Computed values

adsorbate-free RuAl(110), ordered monolayer of the thiol C12H26S (R-SH → RS* + ½ H2, R = dodecyl)
functional: rev-vdW-DF2
remark: this kind of calculation missed its lab check; r2SCAN+rVV10's magnetism here may be an artefact
most favourable monolayer density in terms of energy per molecule (of 3.19, 3.99 and 5.32): 3.99 molecules/nm²

bare Ge(100)-p(2×2) buckled-dimer surface, etch step (*Ge)2(*GeF)GeF → the surface without it + GeF2(g) (GeF2 leaving, with its neighbour's F; once the site has reacted with 1 F2), 1.28 nm² supercell
functional: rev-vdW-DF2//r2SCAN+rVV10
remark: r2SCAN+rVV10 missed its lab check on barriers; a lower path may exist; a structure isn't fully relaxed; for the first to leave a perfect terrace; it's only for a move to another site; its electronic state is in doubt; the saddle may be that of another motion
activation energy: 1.57 eV